[r²SCAN] excess argon atom in a-MoN, arithmetic mean over the sampled cells, lowest-energy position (remark: a most stable site has a host atom moved to another place, and a lower one may have been missed; a learned potential made the glass): distance from Ar to the nearest host atom = 2.64 Å, argon coordination number = 12.7